Computed values

gaseous TaClBr4, name: tetrabromochlorotantalum by binary-encounter-Bethe (BEB) theory on Hartree-Fock orbitals with an ωB97M-V threshold (remark: not checked against measurements; Hartree-Fock's electronic state may differ from DFT's) → total cross section for ionization by electron impact at 12 eV 0.619 Å², total cross section for ionization by electron impact at 15 eV 3.43 Å², total cross section for ionization by electron impact at 20 eV 9.29 Å², total cross section for ionization by electron impact at 30 eV 16.2 Å², total cross section for ionization by electron impact at 50 eV 21.2 Å², total cross section for ionization by electron impact at 70 eV 21.7 Å²
the aqueous half-reaction [Co(H2O2)(O2)(H2O)4]⁺ + e⁻ ⇌ [Co(HO2)2(H2O)3] + H2O, ligand, in any protonation state: peroxide by LC-ωPBE-D3(BJ)/SMD//B3LYP-D4 with no outer waters and a literature proton hydration energy (remark: the same calculation in ωB97M-V/SMD missed its lab check; the method's mean absolute error on like measurements is 0.44 V; a ligand is largely a radical, so the oxidation state is only formal) → standard reduction potential E° versus the standard hydrogen electrode 0.40 V
gas-phase electron-impact dissociative ionization e + As(NH₂)₂ → As(NH₂)⁺ + NH₂ + 2e by PBE0-D3(BJ)//ωB97X-D3(BJ) (remark: not checked against measurements) → 0 K thermochemical threshold energy 10.35 eV
Ge, tin interstitial migration, path: the lowest for long-range travel, charge +2 by HSE06 (remark: a rival form or path lies close; the same calculation in r2SCAN missed its lab check) → volume of migration, defined as +∂Em/∂p -0.6 Å3, ∂Em/∂ε_biax in the (001) plane, tensile strain positive 3 meV/%, minimum strain derivative of the migration barrier over orientations, uniaxial stress along [110] (tensile strain positive) -18 meV/%, (∂Em/∂ε)_max over orientations, uniaxial stress along [110], tension positive 21 meV/%
an O vacancy in amorphous In-Ga-Zn oxide (In:Ga:Zn = 1:3:6), Fermi level at the conduction band minimum, against ½O2 by HSE06 (remark: a learned potential made the glass; not checked against measurements) → standard deviation over samples of the lowest formation energy among all sites, charge +2 0.24 eV, standard deviation over samples of the lowest formation energy among all sites, charge 0 0.14 eV
Cu [Fm3̄m, No. 225], carbon interstitial migration by r²SCAN+rVV10 + harmonic transition-state theory on rescaled r²SCAN geometries and vibrations (remark: the same calculation in r2SCAN missed its lab check on diffusivities) → log₁₀ D (D in m²/s) at 100 °C -21.6, log₁₀ D (D in m²/s) at 400 °C -14.5, log₁₀ D (D in m²/s) at 800 °C -11.2, apparent activation energy of the diffusion coefficient at 400 °C 1.19 eV, base-10 logarithm of the Arrhenius prefactor for diffusion in m²/s at 400 °C -5.6
rupture of the Si–N linkage upon H₂F₃⁻ attack on Si(OH)₃–NHSiH₃ (a molecular model of silicon nitride) in aqueous media, associative pathway, 3 additional explicit waters, etchant concentration 1 mol/L by ωB97M-V/C-PCM//B3LYP-D4 (remark: this method missed its lab check; the change with temperature is unreliable; ωB97M-V's Si-N barriers are far below those from measured etch rates) → decadic logarithm of the Eyring–Polanyi rate per bond in s⁻¹ at 80 °C with etchant at 1 mol dm⁻³ 2.3
SiH3N(C(CH3)(NCH3))(CH3) adsorbed on Sc/Si-terminated ScSi(010) (axes c < a < b) by detailed balance with unit sticking on RPBE//rev-vdW-DF2 (remark: the same calculation in rev-vdW-DF2 missed its lab check on binding energies) → common logarithm of the desorption rate coefficient k_des in s⁻¹ at 200 °C 10.9, common logarithm of the desorption rate coefficient k_des in s⁻¹ at 300 °C 12.5, common logarithm of the desorption rate coefficient k_des in s⁻¹ at 400 °C 13.6
reaction AlH(N(CH3)2)* → Al(N(CH3)2)* + H* on Al-terminated θ-CuAl2(001) by harmonic transition-state theory on optB88-vdW//rev-vdW-DF2 (remark: the same calculation in rev-vdW-DF2 missed its lab check on barriers) → log10 of the forward rate coefficient in s⁻¹ at 200 °C 3.9, log10 of the forward rate coefficient in s⁻¹ at 300 °C 5.5, log10 of the forward rate coefficient in s⁻¹ at 400 °C 6.6, log10 of the reverse rate constant in s⁻¹ at 300 °C, per site at unit coverages 9.8
low quartz (O₂Si), copper–carbon defect pair (Cuᵢ–C_Si), most favourable atomic arrangement for each defect charge by DD-r²SCAN (remark: not checked against measurements) → donor level (+1/0) above Ev 6.55 eV, pressure coefficient of the (+1/0) charge transition level with respect to the valence band edge 333 meV/GPa, d[EC − ε(+1/0)]/dP -204 meV/GPa
the aqueous cleavage of the Si-Si bond of SiHF2-SiH3 (a cluster model of silicon) by F⁻, 3 further explicit waters, etchant at 1 mol/L, associative path by r²SCAN-D4/SMD//B3LYP-D4 (remark: this method missed its lab check) → relative Gibbs energy of IM3 at 25 °C (bond broken, new group bound to the center, separated reactants = 0) 20.0 kJ mol⁻¹, G(product complex) − G(separated reactants) at 25 °C -129.5 kJ mol⁻¹
Ta_Mo with an adjacent Te vacancy in freestanding single-layer 2H-MoTe₂ by rev-vdW-DF2 (remark: not checked against measurements) → Eb (positive if bound) for neutral pair from neutral constituents 0.14 eV
a free-standing (101) film of 8 cation layers cut from polar orthorhombic (Pca21) HfO2, polar axis c, with 1 NH3 taken up on each face per 36 Å² cell by r²SCAN+rVV10 (remark: not checked against measurements; it may have no barrier to the lower form; only metastable) → interlayer spacing between cation layers 7 and 8 (numbered from the positively polarized surface) 1.680 Å
gaseous GaCl2(OMe) by PBE0-D3(BJ) → closest Ga-Cl separation between the central atom and its ligands 2.100 Å, largest Ga-Cl separation between central Ga and a ligand Cl 2.115 Å, d(Ga-O), centre to ligand 1.749 Å, central Ga atomic charge from intrinsic atomic orbitals 0.98 e, QTAIM atomic charge q(Ga) at the central atom 1.71 e
pre-reactive complex for the protonolysis reaction TiF₄ + H₂O₂ → Ti(OOH)F₃ + HF in the gas phase, 2S+1 = 1 by PBE0-D3(BJ)//ωB97X-D3(BJ) (remark: not checked against measurements) → relative enthalpy ΔH at 298 K (isolated reactants taken as zero) -41.3 kJ mol⁻¹
monoclinic (P21/c) HfO₂ where Al and Y occupy 6.25% and 6.25% of the cation sites and compensating vacancies occupy 3.12% of the O sites, stress-free, Hf₂₈Al₂Y₂O₆₂ SQS supercell, one configuration by LDA (remark: not checked against measurements) → shortest cell edge in the pseudocubic setting 5.080 Å, middle pseudocubic lattice parameter 5.125 Å, long-axis lattice parameter of the pseudocubic cell 5.217 Å
amorphous ternary oxide containing gallium and zinc in a mole ratio of 5 to 1, Ga atom (bonded to 5 O at 1.86 to 2.00 Å), sample 2, generated by quenching, no defect introduced by HSE06 on r²SCAN geometries (remark: such values missed their lab check; a learned potential made the glass) → ⁷¹Ga QCC (C_Q) 6.1 MHz
fluorinated monoclinic ZrO2(-111), with 18.0 F per nm², reaction Zr(OCH3)* + 3 F* → Zr vacancy + ZrF3(OCH3)(g) at a top Zr atom (originally bonded to already come out onto the surface, 6.4 Å from its site, and has 6 F), in a rebuilt form of the surface, 1.33 nm² cell by RPBE//r²SCAN+rVV10 (remark: not checked against measurements; includes a rearrangement of the surface; the surface has many rebuilt forms, and lower ones may exist; the surface is metastable, as it has a lower form) → etch product desorption energy -1.19 eV
3C-CSi [F4̄3m, No. 216], strontium-for-silicon substitution, charge state +2, 2 unpaired electrons, free-carrier scattering neglected, defect concentration 1 × 10²⁰ cm⁻³ by HSE06 (partly with r²SCAN force constants) + T-matrix and Boltzmann transport (remark: the same calculation in r2SCAN missed its lab check on dopants that give free carriers; the defect's scattering is probably a little low; leaves out scattering by the defect's spin or reorientation; from a small supercell, whose images affect the defect strongly) → mean phonon scattering rate at 2 THz due solely to defect-induced IFC changes 1.4 ns⁻¹, mean phonon scattering rate at 3 THz due solely to defect-induced IFC changes 12 ns⁻¹, mean phonon scattering rate at 4 THz due solely to defect-induced IFC changes 140 ns⁻¹, mean phonon scattering rate at 6 THz due solely to defect-induced IFC changes 210 ns⁻¹, mean phonon scattering rate at 8 THz due solely to defect-induced IFC changes 150 ns⁻¹, mean phonon scattering rate at 12 THz due solely to defect-induced IFC changes 96 ns⁻¹
amorphous In-Ga-Zn oxide (In:Ga:Zn = 1:3:2), Zn atom (bonded to 4 O at 1.90 to 2.00 Å), defect-free, quenched sample 1 by r²SCAN with semicore states (remark: such values missed their lab check; a learned potential made the glass) → ⁶⁷Zn quadrupole coupling C_Q (eQV_zz/h) -18.4 MHz
bond scission in Ta(NH₃)F₄* to give TaF₄* and NH₃* on the N-terminated ε-TaN(101̄1) slab by harmonic transition-state theory on rev-vdW-DF2 (remark: this method missed its lab check on barriers; the barrier may be too low, as DFT didn't follow the whole path) → log10 of the forward rate coefficient in s⁻¹ at 200 °C 5.5, log10 of the forward rate coefficient in s⁻¹ at 300 °C 6.7, log10 of the forward rate coefficient in s⁻¹ at 400 °C 7.6, log10 of the reverse rate constant in s⁻¹ at 300 °C, per site at unit coverages 1.7
the aqueous cleavage of the Si-Si bond of SiH2(OH)-SiH2BH3⁻ (a cluster model of boron-doped silicon) by HF, 3 further explicit waters, etchant at 1 mol/L, associative path by ωB97M-V/SMD//B3LYP-D4 (remark: this method missed its lab check; in ωB97M-V/SMD it lies below a neighboring minimum, so is no barrier from that side) → free energy of activation from the separated reactants to the first transition state at 25 °C (Si–F bond formation with 2 hydrogen transfers) 70.4 kJ mol⁻¹
bare C54-TiSi2(001), C atom (bonded to 3 H and C; one of 2 alike) of intact adsorbed iPrOH, coverage 0.64 per nm² by r²SCAN on r²SCAN+rVV10 geometries (remark: the thin slab distorts; the surface is metastable, as it has a lower form; the hole is probably overscreened in this small cell) → final-state partial charge on C from Bader analysis, including the charge of the core hole -1.16 e, number of electrons gained by the adsorbate on core-hole formation from Bader analysis, which overestimates the charge transfer 0.42
the aqueous cleavage of the Si-N bond of Si(NHSiH3)(NH2)2-NH2 (a cluster model of silicon nitride) by water, 3 further explicit waters, in pure water, associative path by ωB97M-V/SMD//B3LYP-D4 (remark: this method missed its lab check; the change with temperature is unreliable; ωB97M-V's Si-N barriers are far below those from measured etch rates) → ΔG‡ at 80 °C (maximum rise in G from the reactants or any prior minimum) 87.1 kJ mol⁻¹, log10 k (Eyring, per bond, k in s⁻¹, 80 °C, pure water) 0.0, ΔG‡ at 160 °C (maximum rise in G from the reactants or any prior minimum) 100.7 kJ mol⁻¹, log10 k (Eyring, per bond, k in s⁻¹, 160 °C, pure water) 0.8
amorphous SiBCN containing 8 atomic percent hydrogen (modeled as Si₂₈B₂₄N₅₄C₈H₁₀), reaction B-N + H2 → B-H + H-N of one molecule with one B-N bond, selected typical bond: 1.49 Å, target B coordination: 2 N and 1 C, leaving N coordination: 1 B and 2 Si, angles to the bond at that N: 104°, 129° by r²SCAN on r²SCAN+rVV10 geometries (remark: the same calculation in r2SCAN+rVV10 missed its lab check on reaction energies; the glass is a bond-switching model; this glass's gap and easiest reactions may be those of defects) → ΔE_rxn (vs. free molecule + empty glass, negative = favourable) 0.38 eV
Br₄Nb [C2/m, No. 12] by r²SCAN+rVV10//rev-vdW-DF2 (remark: not checked against measurements) → harmonic formation enthalpy at 298 K relative to solid Nb and gaseous Br₂ at 1 bar -1.289 eV per atom
gas-phase reaction Al(dmap)(CH3)2 → Al(CH3N(CH3)CHCH(CH3)O)(CH3) + CH4, dmap: 1-dimethylamino-2-propoxide by CCSD(T)//PBE0-D3(BJ) (remark: the same calculation in ωB97M-V missed its lab check on main-group barriers) → Eyring activation enthalpy at 298 K (single step) 265.3 kJ mol⁻¹
clean Mo(110), inhibitor layer of phenylphosphonic acid (bound by PhPO3H2 → PC6H6O3* + ½ H2), surface cell area 1.54 nm², 0.7 molecules nm⁻² by r²SCAN+rVV10 → mean d(O-Mo) of the bonds to the surface 2.10 Å, mean d(C-Mo) of the bonds to the surface 2.42 Å, mean charge of a molecule's largest adsorbed fragment from Bader analysis -1.86 e, change in surface dipole moment per simulation cell from the uninhibited surface (positive when its positive end faces outward) 0.55 e Å
clean Pt(111), one impact of a neutral 4 eV Xe atom, angle to normal: 45°, impact parameters: 1.63 Å and 1.95 Å (two top-layer Pt atoms), slab temperature: 0 K by r²SCAN molecular dynamics (remark: not checked against measurements; one trajectory, not a mean) → final number of broken substrate bonds 0.00
cubic BAs [F-43m], interstitial F, charge -1, no free-carrier scattering, 1e20 defects/cm³, 300 K, relaxation-time approximation by HSE06 (partly with r²SCAN force constants) + T-matrix and Boltzmann transport (remark: the same calculation in r2SCAN missed its lab check on dopants that give free carriers) → phonon frequency at 50% cumulative lattice thermal conductivity 4.7 THz, phonon mean free path at 50% cumulative thermal conductivity 280 nm
Ne–Bi pair (neutral atoms, isolated), zero of energy at infinitely separated atoms, lowest electronic state obtained by scalar-relativistic ωB97M-V (remark: not checked against measurements; lacks spin-orbit coupling, which matters here) → V(r = 1.5 Å) 13.23 eV, V(r = 1.6 Å) 9.054 eV, V(r = 1.8 Å) 4.574 eV, V(r = 2 Å) 2.648 eV, V(r = 2.2 Å) 1.535 eV, V(r = 2.4 Å) 0.826 eV
*CH₃C(C)C(CH₂)O → *CH₃C(C)C(CH)O + *H over Ru(0001) by rev-vdW-DF2 → dTS(C-H), breaking bond 1.71 Å, absolute value of the transition-state imaginary frequency, frozen slab 800 cm^-1, transition-state net Bader charge of the adsorbate -1.10 e, ZPE difference between transition state and initial state -0.17 eV